Crystal  Space group  Case  experimental value  Functional  Remark  Result
Ge2BiGaTe5  P3m1  P3m1 order with 10% unlike pairs  -  rev-vdW-DF2  -  density 6.729 g/cm³; mean nearest-neighbour distance 2.907 Å; lattice parameter a 4.190 Å; unit-cell parameter c 34.47 Å
Zr5TaC4  P3m1  -  -  GGA-PBE  -  density 7.345 g/cm³; mean nearest-neighbour distance 2.252 Å; lattice parameter a 3.303 Å; unit-cell parameter c 16.39 Å; average distance from the Zr site to the atoms in its nearest-neighbour shell 2.321 Å
NbN  I4$_1$md, No. 109  -  NbN (hexagonal): density = 8.4 g/cm³  GGA-PBE  -  density 8.104 g/cm³; mean nearest-neighbour distance 2.225 Å; lattice parameter a 2.912 Å; unit-cell parameter c 10.34 Å; average distance from the N site to its 6 nearest neighbors 2.240 Å
Pd$_4$Fe$_2$GeSi  P4/mmm, No. 123  -  -  DFT-LDA  not the ground state  density 10.11 g/cm³; mean nearest-neighbour distance 2.616 Å; lattice parameter a 3.778 Å; unit-cell parameter c 7.342 Å; average distance from the Pd site to its 12 nearest neighbors 2.646 Å
GeZrO$_3$  Pm$\bar{3}$m, No. 221  -  -  GGA-PBE  -  density 5.033 g/cm³; mean nearest-neighbour distance 2.230 Å; lattice parameter a 4.119 Å; average distance from the Zr site to its 6 nearest neighbors 2.060 Å
ordered NaMg$_{0.5}$Zn$_{0.5}$  P6$_3$/mmc, No. 194  -  -  DFT-LDA  -  density 2.390 g/cm³; mean nearest-neighbour distance 2.917 Å; lattice parameter a 4.839 Å; unit-cell parameter c 9.296 Å; average distance from the Zn site to its 11 nearest neighbors 3.073 Å
ordered CuS$_{0.5}$Te$_{0.5}$  P3m1, No. 156  -  -  r2SCAN meta-GGA  -  density 5.765 g/cm³; mean nearest-neighbour distance 2.331 Å; lattice parameter a 3.789 Å; unit-cell parameter c 13.29 Å; average distance from the Cu site to its 4 nearest neighbors 2.395 Å
In$_2$BPSb$_2$  P3m1, No. 156  -  -  GGA-PBE  -  density 5.313 g/cm³; mean nearest-neighbour distance 2.458 Å; lattice parameter a 4.186 Å; unit-cell parameter c 10.61 Å; average distance from the B site to its 4 nearest neighbors 2.454 Å